crystal  space group  case  method  remark  result
Ni2GaO4  Fd-3m  (100) slab  r2SCAN  on the Ga side of (100), next to Ni and O  r2SCAN E_act for H2_ads dissociation 0.74 eV; r2SCAN H2(g) dissociative chemisorption barrier 0.63 eV; transition-state (TS) energy for H2 splitting at the r2SCAN level 0.63 eV
Rh2BiSb  Pmn21  (101) slab  r2SCAN  on the Bi side of (101), next to Rh  r2SCAN E_act for H2_ads dissociation 0.01 eV; r2SCAN final-state (FS) energy of H2 split into neighbouring adsorbates -0.30 eV; transition-state (TS) energy for H2 splitting at the r2SCAN level -0.17 eV
Sc5Ir4Si10  P4/mbm  (110) surface  r2SCAN  on (110), nearest to Sc and Si  r2SCAN E_act for H2_ads dissociation 0.21 eV; transition-state (TS) energy for H2 splitting at the r2SCAN level -0.08 eV; r2SCAN final-state (FS) energy of H2 split into neighbouring adsorbates -0.31 eV
zinc-blende aluminum phosphide  -  (110) slab  r2SCAN  on (110), nearest to Al and P  r2SCAN E_act for H2_ads dissociation 0.74 eV; r2SCAN H2(g) dissociative chemisorption barrier 0.65 eV; transition-state (TS) energy for H2 splitting at the r2SCAN level 0.65 eV
Rh7CuGe8  Pm  (021) surface  r2SCAN  on the second side of (021), next to Rh  r2SCAN E_act for H2_ads dissociation 0.13 eV; transition-state (TS) energy for H2 splitting at the r2SCAN level -0.05 eV; r2SCAN final-state (FS) energy of H2 split into neighbouring adsorbates -0.12 eV
Rh2SnTe  P21/m  (001) slab  r2SCAN  on (001), next to Rh  r2SCAN E_act for H2_ads dissociation 0.14 eV; transition-state (TS) energy for H2 splitting at the r2SCAN level -0.21 eV; r2SCAN final-state (FS) energy of H2 split into neighbouring adsorbates -0.23 eV
Sr2NdTaO6  P21/c  (100) slab  r2SCAN  on (100), next to Nd, O and Sr  r2SCAN E_act for H2_ads dissociation 0.06 eV; transition-state (TS) energy for H2 splitting at the r2SCAN level -0.08 eV
ordered BaGe0.5Si0.5N2  Cmc21  (010) slab  r2SCAN  on (010), next to Ba and N  r2SCAN E_act for H2_ads dissociation 0.04 eV; transition-state (TS) energy for H2 splitting at the r2SCAN level -0.07 eV; r2SCAN final-state (FS) energy of H2 split into neighbouring adsorbates -0.43 eV